r2SCAN meta-GGA gives Lu6ZnAl5 (Cmmm) a volume of 21 Å3/atom. rSCAN gives SnZrO₃ (#99) (-0.5% [110] uniaxial strain) an electron band mass of 0.34 mₑ.